Within r2SCAN meta-GGA, the (100) surface plane of strontium gallium oxide (SrGa2O4) (space group P2_1/c, no. 14) (O termination above Sr) is found to have a γ_surf of 1.05 J m⁻².

A vacancy on the cadmium sublattice in SnCdCuAgSe4 (space group I-4, no. 82) was studied in r2SCAN+rVV10 with HSE06 band edges (remark: further charges may be stable), where its double acceptor level (-/2-) above Ev equals 0.22 eV and its double acceptor level (-/2-) below Ec equals 0.39 eV.